First-principles data

Formula  System  Method  Remark  Intrinsic activation energy of the surface step, from the adsorbed reactant [eV]  Reverse E_a relative to isolated adsorbed products [eV]  ΔΔE_TS (covered − clean, each vs. gas phase) [eV]
the reaction HCOOH* → CHOH* + O* on Mo(321) precovered with 10.8 F per nm²  1.11 nm² cell  rev-vdW-DF2  this method missed its lab check on clean surfaces' barriers  0.30  0.93  1.02